According to r²SCAN+rVV10, a substrate-free film of 7 cation layers cut parallel to (001) from crystalline TiO2 of the α-PbO2 structure type (Pbcn) (clean slab, indexed to a 4.5 × 5.5 × 4.9 Å bulk cell) (remark: not checked against measurements; these methods wrongly put other TiO2 phases below rutile) has an energy relative to the bulk rutile (P42/mnm) phase of 320.1 meV per cation and an energy of the crystal that it was cut from relative to the bulk rutile (P42/mnm) phase of -26.6 meV per cation.